Simulation summary

Within HSE06 on r2SCAN geometries, P-doped AlN (P63mc, 2.78% of N sites substituted, 1.3×10²¹ cm⁻³) (periodically repeated neutral dopants, lattice constants fixed at the undoped r2SCAN values, no SOC) (remark: not checked against measurements) is found to have a host-core-aligned shift of the conduction band minimum (CBM) with doping of 0.005 eV, a spectral weight retained by the conduction band edge of 92 % and a P character at the bottom of the conduction band of 0.9 %.